compound & symmetry & theory & dimensionless electron–phonon coupling λ$_{el}$-ph & 300 K electron mean free path [nm] \\
\hline
monoclinic HfTi$_{3}$C$_{2}$ & Pm & DFT-r2SCAN & 0.413 & 4.289 \\
A15 Zr3Au & Pm-3n & DFT-PBEsol & 0.679 & 3.067 \\